Sc3Ir3B (space group P2/c) (no spin) was studied in DFT (r2SCAN), where its crystallographic density Dx equals 10.89 g/cm³, its cohesive energy equals 6.57 eV atom⁻¹ and its density of states at the Fermi level equals 0.544 per eV per atom.
Within DFT (r2SCAN), TbTiVN4 (space group P4/nmm) is found to have a crystallographic density Dx of 6.59 g/cm³, a formation energy ΔEcp relative to the most competing phases of 212 meV/atom and a density of states at the Fermi level of 0.36 per eV per atom.
Within r2SCAN+rVV10, Si₃S₇ (space group No. 2) is found to have a crystallographic density Dx of 2.06 g/cm³, a formation energy ΔEcp relative to the most competing phases of 37 meV/atom and a cohesive energy of 4.24 eV atom⁻¹.
Within DFT (r2SCAN), Zn₄MoN₄ (space group No. 215) is found to have a crystallographic density Dx of 6.32 g/cm³, a formation energy ΔEcp relative to the most competing phases of 472 meV/atom, a cohesive energy of 3.25 eV atom⁻¹ and a density of states at the Fermi level of 0.11 per eV per atom.
CdZnGe2As2P2 (space group C2) was studied in r2SCAN+rVV10, where its crystallographic density Dx equals 5.00 g/cm³, its formation energy ΔEcp relative to the most competing phases equals 27 meV/atom and its cohesive energy equals 3.22 eV atom⁻¹.
FeGa₂Ti₆O₆ (space group No. 12) was studied in DFT (r2SCAN), where its crystallographic density Dx equals 5.42 g/cm³, its formation energy ΔEcp relative to the most competing phases equals 140 meV/atom, its cohesive energy equals 5.85 eV atom⁻¹ and its density of states at the Fermi level equals 0.26 per eV per atom.
Within r2SCAN+U, TiGe₂O₆ (space group No. 60) is found to have a crystallographic density Dx of 5.61 g/cm³ and a formation energy ΔEcp relative to the most competing phases of 28 meV/atom.
VNiSi₂ (space group No. 139) was studied in DFT (r2SCAN), where its crystallographic density Dx equals 5.80 g/cm³, its formation energy ΔEcp relative to the most competing phases equals 301 meV/atom, its cohesive energy equals 4.89 eV atom⁻¹ and its density of states at the Fermi level equals 0.71 per eV per atom.
La₂Mg₂Te₅ (space group No. 115) was studied in r2SCAN+rVV10, where its crystallographic density Dx equals 5.14 g/cm³, its formation energy ΔEcp relative to the most competing phases equals 28 meV/atom and its cohesive energy equals 4.21 eV atom⁻¹.
TcAg₂Zn (space group No. 129) was studied in DFT (r2SCAN), where its crystallographic density Dx equals 9.25 g/cm³, its formation energy ΔEcp relative to the most competing phases equals 152 meV/atom, its cohesive energy equals 3.27 eV atom⁻¹ and its density of states at the Fermi level equals 0.40 per eV per atom.
Gd₄O₅ (space group No. 164) was studied in DFT (r2SCAN), where its crystallographic density Dx equals 7.87 g/cm³, its formation energy ΔEcp relative to the most competing phases equals 53 meV/atom and its cohesive energy equals 6.76 eV atom⁻¹.
Sr₂MgAlN₃ (space group No. 7) was studied in DFT (r2SCAN), where its crystallographic density Dx equals 3.34 g/cm³, its formation energy ΔEcp relative to the most competing phases equals 428 meV/atom, its cohesive energy equals 3.99 eV atom⁻¹ and its density of states at the Fermi level equals 0.18 per eV per atom.
MoNiP₂ (space group No. 164) was studied in r2SCAN+rVV10, where its crystallographic density Dx equals 6.77 g/cm³, its cohesive energy equals 5.10 eV atom⁻¹ and its density of states at the Fermi level equals 0.244 per eV per atom.
MgPdC (space group No. 123) was studied in DFT (r2SCAN), where its crystallographic density Dx equals 5.56 g/cm³, its formation energy ΔEcp relative to the most competing phases equals 407 meV/atom, its cohesive energy equals 4.55 eV atom⁻¹ and its density of states at the Fermi level equals 0.21 per eV per atom.
Au₂Si₃Bi (space group No. 63) (spin-paired calculation) was studied in DFT (r2SCAN), where its crystallographic density Dx equals 8.55 g/cm³, its cohesive energy equals 3.81 eV atom⁻¹ and its density of states at the Fermi level equals 0.204 per eV per atom.
Within r2SCAN+U, Sr₂CrOsO₆ (space group No. 124) is found to have a crystallographic density Dx of 7.15 g/cm³ and a formation energy ΔEcp relative to the most competing phases of 29 meV/atom.
Within DFT (r2SCAN), NbCr₂C₂ (space group No. 164) is found to have a crystallographic density Dx of 6.56 g/cm³, a cohesive energy of 5.98 eV atom⁻¹ and a density of states at the Fermi level of 0.308 per eV per atom.
Zr7B3 (space group P21/m) was studied in DFT (r2SCAN), where its crystallographic density Dx equals 6.35 g/cm³, its formation energy ΔEcp relative to the most competing phases equals 41 meV/atom, its cohesive energy equals 6.28 eV atom⁻¹ and its density of states at the Fermi level equals 0.47 per eV per atom.
Within r2SCAN+rVV10, Ag₅TiS₄ (space group No. 2) is found to have a crystallographic density Dx of 6.33 g/cm³, a formation energy ΔEcp relative to the most competing phases of 28 meV/atom, a cohesive energy of 3.80 eV atom⁻¹ and a density of states at the Fermi level of 0.11 per eV per atom.
Within r2SCAN+rVV10, ZnZrTe3 (space group P21/m) is found to have a crystallographic density Dx of 5.92 g/cm³, a formation energy ΔEcp relative to the most competing phases of 71 meV/atom and a cohesive energy of 3.81 eV atom⁻¹.
CaMg₅Bi₃ (space group No. 38) was studied in DFT (r2SCAN), where its crystallographic density Dx equals 5.38 g/cm³, its formation energy ΔEcp relative to the most competing phases equals 177 meV/atom, its cohesive energy equals 2.25 eV atom⁻¹ and its density of states at the Fermi level equals 0.34 per eV per atom.
Within r2SCAN+U, Co₂MnSiO₆ (space group No. 14) is found to have a crystallographic density Dx of 4.85 g/cm³ and a formation energy ΔEcp relative to the most competing phases of 52 meV/atom.
Within r2SCAN+U, MnScO3 (space group P63cm) is found to have a crystallographic density Dx of 4.47 g/cm³ and a formation energy ΔEcp relative to the most competing phases of -17 meV/atom. As measured, it has a density of 4.48 g/cm³ (hexagonal, LuMnO3 type, X-ray).
Within r2SCAN+rVV10, CuRuO₅ (space group No. 139) is found to have a crystallographic density Dx of 4.12 g/cm³, a formation energy ΔEcp relative to the most competing phases of 377 meV/atom and a cohesive energy of 4.01 eV atom⁻¹.